Computed values

With hybrid DFT (HSE06), we obtain for Sr2ScSbO6 in P21/c an optical dielectric constant of 3.72, an optical index n of 1.93, a n_max − n_min of 0.009, a reflectance R (hν < Eg) of 0.100 and an electronic polarizability volume of 14.8 Å³ per formula unit.
Calculations on BiAuS2 in R-3m with hybrid DFT (HSE06) yield an optical dielectric constant of 8.18, an optical index n of 2.86, a n_max − n_min of 0.089, a reflectance R (hν < Eg) of 0.232 and an electronic polarizability volume of 18.9 Å³ per formula unit.
With hybrid DFT (HSE06), we obtain for Sn3BrF5 in P21/c, monoclinic an optical dielectric constant of 3.76, an optical index n of 1.94, a n_max − n_min of 0.041, a reflectance R (hν < Eg) of 0.102 and an electronic polarizability volume of 20.1 Å³ per formula unit.
Calculations on SnO2 in Pbcn, orthorhombic with DFT (r2SCAN) yield an optical dielectric constant of 4.15, an ionic contribution to the dielectric constant of 7.13, an optical index n of 2.04, a n_max − n_min of 0.059, a reflectance R (hν < Eg) of 0.117 and an electronic polarizability volume of 4.41 Å³ per formula unit. Experiment gives SnO2 (P42/mnm) a refractive index of 2 (at 589 nm). Experiment gives SnO2 (cassiterite, P42/mnm) a size of the birefringence of 0.0973 (at 578 nm, 289 K). Experiment gives SnO2 (rutile, P42/mnm) an electronic permittivity of 3.9.
Calculations on Ca3ReO6 in P21/c, monoclinic with PBEsol+U yield an optical dielectric constant of 6.58, an ionic contribution to the dielectric constant of 17.8, an optical index n of 2.57, a n_max − n_min of 0.491, a reflectance R (hν < Eg) of 0.193 and an electronic polarizability volume of 19.6 Å³ per formula unit.
Calculations on baddeleyite-type ScOF with DFT (r2SCAN) yield an optical dielectric constant of 3.51, an ionic contribution to the dielectric constant of 8.75, an optical index n of 1.87, a n_max − n_min of 0.181, a reflectance R (hν < Eg) of 0.092 and an electronic polarizability volume of 3.73 Å³ per formula unit.
Calculations on CaAg2ZrF8 in I-4, tetragonal with DFT (r2SCAN) yield an optical dielectric constant of 2.65, an ionic contribution to the dielectric constant of 11.6, an optical index n of 1.63, a n_max − n_min of 0.023, a reflectance R (hν < Eg) of 0.057 and an electronic polarizability volume of 14.3 Å³ per formula unit.
With hybrid DFT (HSE06), we obtain for Nb4Co5As5 in I-4 an optical dielectric constant of 17.5, an optical index n of 4.19, a n_max − n_min of 0.008, a reflectance R (hν < Eg) of 0.378 and an electronic polarizability volume of 44.9 Å³ per formula unit.
Calculations on AgPdGaO4 in Imma with hybrid DFT (HSE06) yield an optical dielectric constant of 7.04, an optical index n of 2.65, a n_max − n_min of 0.426, a reflectance R (hν < Eg) of 0.205 and an electronic polarizability volume of 13.3 Å³ per formula unit.
Calculations on PbCo2(HPO3)3 in Cm, monoclinic with hybrid DFT (HSE06) yield an optical dielectric constant of 3.19, an optical index n of 1.79, a n_max − n_min of 0.044, a reflectance R (hν < Eg) of 0.080 and an electronic polarizability volume of 21.0 Å³ per formula unit.
Calculations on BaSrO2 in R-3m, rhombohedral with hybrid DFT (HSE06) yield an optical dielectric constant of 3.55, an optical index n of 1.88, a n_max − n_min of 0.001, a reflectance R (hν < Eg) of 0.094 and an electronic polarizability volume of 8.41 Å³ per formula unit.
With DFT (r2SCAN), we obtain for Pb2(PO4)I in P21/c, monoclinic an optical dielectric constant of 4.40, an ionic contribution to the dielectric constant of 20.9, an optical index n of 2.10, a n_max − n_min of 0.138, a reflectance R (hν < Eg) of 0.126 and an electronic polarizability volume of 20.6 Å³ per formula unit.
Calculations on Ba4Mn2O7 in Cmce, orthorhombic with r2SCAN+U and HSE06 yield an optical dielectric constant of 4.37, an ionic contribution to the dielectric constant of 11.1, an optical index n of 2.09, a n_max − n_min of 0.016, a reflectance R (hν < Eg) of 0.125 and an electronic polarizability volume of 26.8 Å³ per formula unit.
With DFT (r2SCAN), we obtain for CaMg3Si4O12 in C2, monoclinic an optical dielectric constant of 2.78, an ionic contribution to the dielectric constant of 4.56, an optical index n of 1.67, a n_max − n_min of 0.025, a reflectance R (hν < Eg) of 0.063 and an electronic polarizability volume of 19.3 Å³ per formula unit.
With hybrid DFT (HSE06), we obtain for MgCrO4 in Cmcm, orthorhombic an optical dielectric constant of 3.34, an optical index n of 1.83, a n_max − n_min of 0.086, a reflectance R (hν < Eg) of 0.086 and an electronic polarizability volume of 7.57 Å³ per formula unit.
Calculations on FeInF6 in P-31c with r2SCAN+U and HSE06 yield an optical dielectric constant of 2.38, an ionic contribution to the dielectric constant of 5.00, an optical index n of 1.54, a n_max − n_min of 0.032, a reflectance R (hν < Eg) of 0.046 and an electronic polarizability volume of 7.89 Å³ per formula unit.